DFT results

formula & system & method & remark & result \\
\hline
dissociative electron capture by gaseous TiOCl$_2$ to give TiOCl + Cl⁻ & - & PBE0-D3(BJ)//ωB97X-D3(BJ) & not checked against measurements & 0 K thermochemical limit for the reaction 0.99 eV \\
isolated slab with 2 metal-atom layers built from bulk ferroelectric Pca21 HfO$_2$ in the (001) orientation & bulk polarization along c, 1×2 supercell, transfer of 1 O²⁻ per 52 Å² cell to the positive termination from the negative one, polarity assigned as cleaved & r²SCAN+rVV10 & not checked against measurements; the film left that phase as it relaxed, and what it became depends on the search & eff. coordination no., cation layer 1 from the positive-polarization side 4.9; eff. coordination no., cation layer 2 from the positive-polarization side 4.9 \\
amorphous Hf$_2$Si$_2$O$_5$N$_2$ network & reaction Si-N + NH3 → Si-NH2 + H-N of one molecule with one Si-N bond, at one 1.78 Å bond picked for a low transition state and for a low product, with the attacked Si bonded to 3 O and 1 N, and the leaving N to 3 Si at angles of 116° and 120° to the bond, at the transition state & r²SCAN+rVV10 & a learned potential made the glass & Bader effective charge of the Si being attacked 3.18 e; leaving N Bader charge -2.21 e; Bader charge of the nitrogen from the molecule -1.48 e; transferred-H Bader charge 0.48 e \\
gaseous InMe2(OtBu)⁻ & doublet, anion of: (tert-butoxo)dimethylindium & ωB97X-D3(BJ) & - & min. In-C distance (centre to ligand) 2.210 Å; maximum centre-to-ligand In–C distance 2.228 Å; internuclear separation R(In–O) 2.110 Å; C–In–C angle 112 deg; minimum C-In-O angle 100 deg; θ$_{max}$(C–In–O) 108 deg \\
reaction Ni(CO)4* → Ni(CO)3* + CO* on Al/Ni-terminated NiAl(110) precovered with 2.1 C2H5 per nm² & simulation cell of 0.94 nm² in the surface plane & harmonic transition-state theory on r²SCAN+rVV10//rev-vdW-DF2 & the same calculation in rev-vdW-DF2 missed its lab check on clean surfaces' barriers; no saddle was found on the path; may be too fast, as any rise to the separated fragments isn't counted & common logarithm of the reaction probability per surface collision from the gas phase at 300 °C, layer blocking not included 0.0 \\
AbA–BcB stacking of bilayer MoSSe with its S-Mo-Se sheets in S-to-S contact & site letters run upward, anions uppercase, external field D/ε0 measured along the upward normal, nuclei fixed, step = V$_{above}$ − V$_{below}$ in vacuum once the external field's own potential is taken out & rev-vdW-DF2 & not checked against measurements & step in electrostatic potential at an applied E-field of 2 V nm⁻¹ 2110.5 mV \\
clean (0001) facet of Ru & reaction Ti(NMe2)4 → C8H23N4Ti* + H* (by C-H scission; Ti(NMe2)4 = tetrakis(dimethylamido)titanium) at a full inhibitor layer of aniline (bound by aniline → C6H6N* + ½ H2; 1.9 per nm²), lateral cell area: 1.57 nm² & r²SCAN+rVV10 & - & transition-state C–H distance (reacting atoms) 1.59 Å; transition-state H–Ru distance (reacting atoms) 1.68 Å; transition-state C–Ru distance (reacting atoms) 2.43 Å \\
InP(100)-(2×2), ending in P dimers with one H each & etch step *In + *PH2 + HF(g) → *In-F + PH3(g) (HF turning PH2 into PH3; once the site has reacted with 1 HF), lateral cell area of 1.39 nm² & transition-state theory on r²SCAN+rVV10 & not checked against measurements; a spin crossing wasn't calculated; the products lie above the transition state & log10 of the reaction rate per free site (s⁻¹) from the gas at 1 Torr and 25 °C 4.6; log10 of the reaction rate per free site (s⁻¹) from the gas at 1 Torr and 250 °C 3.7; log10 of the reaction rate per free site (s⁻¹) from the gas at 1 Torr and 600 °C 3.2; log10 k (k in s⁻¹) at 25 °C, starting from the adsorbed state 5.3; log10 k (k in s⁻¹) at 250 °C, starting from the adsorbed state 8.1; log10 k (k in s⁻¹) at 600 °C, starting from the adsorbed state 9.6 \\